First-principles data

* hydroxylated monoclinic HfO$_{2}$(-111) with 2.3 terminal and 2.3 bridging OH/nm², reaction O-H* + HfCp2Cl2 → O-Hf(C5H5)2Cl* + HCl (first ligand exchange), 1.31 nm² surface cell: ωB97M-V//r2SCAN+rVV10 (remark: not checked against measurements; the reference surface relaxed to a lower form; the surface rearranged as it relaxed) ΔE$_{rxn}$ from the separated reactants to the separated products -0.64 eV, E(separated products, best site found) − E(separated reactants) -0.80 eV
* Zr–Cd pair (neutral atoms, isolated), for the lowest-energy unrestricted determinant found: scalar-relativistic MP2 (remark: unlike r2SCAN's) N↑ − N↓ at 0.45 Å separation 4, N↑ − N↓ at 0.5 Å separation 4
* GaF3(01-12) with one added GaF3 unit, added Ga atom (originally bonded to 6 F) carrying 2 CH3 (the surface has 2 F fewer), 2.01 nm² cell: r2SCAN+rVV10 (remark: a state may be metastable) Bader charge of the Ga atom 1.52 e, Σq_Bader over the ligands -0.66 e, Δz(Ga), outward positive 0.98 Å, smallest bond length linking the gallium atom to the surface 1.97 Å, number of surface bonds retained by the Ga atom 2
* polar orthorhombic (Pca21) Hf0.5Zr0.5O2 with La on 6.25% of the cation sites, Al on 6.25% of the cation sites and compensating vacancies on 3.12% of the O sites, stress-free, one quasi-random Hf14Zr14La2Al2O62 cell, uniform polarization reversal with the polar and spacer layers swapping roles: r²SCAN (remark: not checked against measurements; the polar phase is strongly distorted; includes an atom's hop to another site) polarisation switching barrier 12.7 meV per formula unit, energy difference between the reversed and initial states at fixed dopant positions 3.6 meV per formula unit, P$_{s}$ along c (ΔP/2) 38.1 μC/cm2
* La/F co-doped ZrO$_{2}$ (antipolar o-phase, Pbca, 3.12% La on cation sites, 1.56% F on anion sites), σ = 0, single SQS configuration, Zr$_{31}$LaO$_{63}$F: HSE06 on r2SCAN+rVV10 geometries (remark: not checked against measurements) relative energy with respect to the ferroelectric Pca2_1 phase -7.0 meV per formula unit
* dissociation of adsorbed SiClI into adsorbed SiI and Cl on the Co/Si-terminated CoSi(100) surface: optB88-vdW//rev-vdW-DF2 (remark: not checked against measurements) reaction energy at infinite separation of the adsorbed species -0.08 eV
* fluorinated β-Ga2O3(010), with 11.6 F per nm², reaction Ga* + 3 F* + pyridine(g) → Ga vacancy + GaF3(py)(g) (py = pyridine) at a top Ga atom (originally bonded to 3 F and 2 O), 1.37 nm² cell: RPBE//r2SCAN+rVV10 (remark: not checked against measurements; the surface is metastable, as it has a lower form) overall reaction energy per atom removed 0.87 eV
* H interstitial in 1:1:2 (In:Ga:Zn) amorphous In-Ga-Zn oxide, sample #3, 162 atoms: HISS (remark: a learned potential made the glass; the activation energy is too high, to judge by measurements; the highest saddle's energy is only estimated) percolation threshold energy for long-range hopping above the most stable site, charge state +1 1.23 eV
* EtOH adsorbed on amorphous Si3N4 with 4.3 NH2 and 4.3 NH per nm², adsorbed without dissociation, 0.86/nm²: HSE06-D3//r2SCAN+rVV10 (remark: not checked against measurements; one small patch, and a learned potential made the glass; the surface is metastable, as it has a lower form) ΔE$_{ads}$ (negative means binding) -0.83 eV
* gaseous TiCl2(NEtMe), name: dichloro(ethylmethylamido)titanium: ωB97X-D3(BJ) Hirshfeld atomic charge of Ti 0.46 e, Hirshfeld charge on each Cl atom -0.23 e, Hirshfeld charge of the ethylmethylamido group -0.01 e, Hirshfeld ρ$_{s}$(Ti) 1.00, spin population (Hirshfeld) of each chlorine atom 0.01, Hirshfeld ρ$_{spin}$(NEtMe) -0.02
* Σ99 (771)[1-10] symmetric tilt grain boundary in rock-salt TiN: RPBE (remark: not checked against measurements; a lower structure may exist) σ$_{GB}$ (grain boundary energy) 1.583 J/m²
* gaseous Ir(CH2CHCHCH2)Cp, 10 Pa in 100 Pa of N2: unimolecular rate theory on ωB97M(2)//PBE0-D3(BJ) (remark: the same calculation in ωB97M-V missed its lab check on main-group rates; the fastest channel needs a change of spin, so may be far slower) log10 of an upper bound on the total one-step unimolecular decomposition rate in s⁻¹ at 100 °C -40.8, log10 of an upper bound on the total one-step unimolecular decomposition rate in s⁻¹ at 200 °C -28.5, log10 of an upper bound on the total one-step unimolecular decomposition rate in s⁻¹ at 300 °C -20.4, log10 of an upper bound on the total one-step unimolecular decomposition rate in s⁻¹ at 400 °C -14.8
* interstitial H in a-InGaZnO$_{4}$ cooled at a rate of 270 K ps⁻¹, sample #1, 168 atoms: r²SCAN (remark: a learned potential made the glass; not checked against measurements) average energy across every O site relative to the most stable form found, +1 charge state 0.84 eV, standard deviation of the O-site energies, all sites, +1 charge state 0.40 eV
* gaseous SeCl(OMe), name: chloro(methoxo)selenium: PBE0-D3(BJ)//ωB97X-D3(BJ) (remark: not checked against measurements) vertical ionization energy 8.91 eV, ionization energy (adiabatic) 8.58 eV, E(neutral) − E(anion) with both at the neutral equilibrium geometry 0.19 eV, adiabatic electron affinity EA_ad 1.72 eV, VDE of the anion 3.36 eV
* VSi$_{2}$ in P6$_{2}$22, hexagonal, (10-11) facet, outer planes as cut: Si/Si2/Si/VSi at depths of 0.0/0.6/1.2/1.7 Å: RPBE//rev-vdW-DF2 (remark: not checked against measurements) surface formation energy (at mid-range chemical potentials) 1.92 J/m²
* the gas-phase dissociative ionization e⁻ + Co(SiCl3)(CO)4 → Co(CO)4⁺ + SiCl3 + 2 e⁻: PBE0-D3(BJ)//ωB97X-D3(BJ) (remark: not checked against measurements; the double hybrid and the other functionals disagree; a ground state's spin is unsure) thermochemical threshold at 0 K 9.86 eV
* bixbyite In$_{2}$O$_{3}$, interstitial Mg (Mg$_\text{i}$) diffusion, path: the lowest for long-range travel, charge +2: PBEsol (remark: not checked against measurements) migration energy 1.03 eV, activation volume for migration (positive when the barrier increases with pressure) 6.4 Å³, minimum ∂E$_{m}$/∂ε$_{biax}$ over orientations, (001) plane, tensile strain positive -111 meV/%, dE_m/dε for in-plane biaxial strain, (001) plane (ε > 0 in tension, max. over orientations) -21 meV/%, minimum strain derivative of the migration barrier over orientations, uniaxial stress along [110] (tensile strain positive) -87 meV/%, largest (most positive) strain coefficient of the migration energy among orientations, under uniaxial tension along [110] 53 meV/%
* rutile TiO$_{2}$/SnO$_{2}$ (101) superlattice, alternating layers 1 and 1 cation planes thick, mechanically free: LDA (remark: not checked against measurements) formation energy from 0.5 rutile TiO$_{2}$ and 0.5 rutile SnO$_{2}$ 132.9 meV per formula unit
* PtAl in P2$_{1}$3, cubic, self-supporting film (orientation (100), thickness 2.19 nm), 18 layers of atoms, each face ending in aluminum and platinum, cut 0.92 Å above the Al/Pt layer beneath: PBEsol on rescaled r2SCAN geometries (remark: this method missed its lab check on elements' work functions) work function Φ 4.57 eV
* gas-phase dissociative electron attachment e⁻ + SbH2(NHMe) → SbH2⁻ + NHMe: CCSD(T)//ωB97X-D3(BJ) (remark: not checked against measurements) thermochemical threshold at 0 K 1.00 eV
* gas-phase dissociative ionization e⁻ + Re(O)Me → ReMe + O⁺ + 2 e⁻: ωB97M-V//ωB97X-D3(BJ) (remark: not checked against measurements; includes a large, rough spin-orbit shift) thermochemical threshold at 0 K 20.10 eV
* [Fe(C$_{2}$H$_{7}$NO)(H$_{2}$O)$_{4}$]²⁺ dissolved in water, octahedral, quintet, ligand bound by 1 alcohol OH and 1 amine N, protonated at coordinated alcohol O; ligand, in any protonation state: ethanolamine: B3LYP-D4/C-PCM with no outer waters bond distance between the iron centre and the ligand's amine N atom 2.161 Å, bond length from Fe to the ligand's alcohol OH 2.237 Å, length of the shortest Fe–OH₂ bond 2.141 Å, longest Fe–O(aqua) distance 2.170 Å
* amorphous In-Zn-O with In:Zn = 1:3, In atom (with a share of the trapped electrons; neighbours O at 2.14, 2.17, 2.19 and 2.36 Å; nearest metal Zn at 2.94 Å; 1.86 Å from the defect) at an O vacancy (charge 0; the missing O was bonded to 1 In and 3 Zn; nearest metals Zn at 1.6 Å, Zn at 1.8 Å, In at 1.9 Å, Zn at 3.1 Å and Zn at 3.2 Å): LAK on r2SCAN geometries (remark: such values missed their lab check, which had only other elements; a learned potential made the glass; it may ionize in a larger cell) ¹¹⁵In C_Q -211 MHz, asymmetry η$_{Q}$ of the quadrupole coupling tensor 0.21
* the gas-phase dissociative ionization e⁻ + SbFBr → SbF + Br⁺ + 2 e⁻: PBE0-D3(BJ)//ωB97X-D3(BJ) (remark: not checked against measurements) thermochemical threshold at 0 K 14.60 eV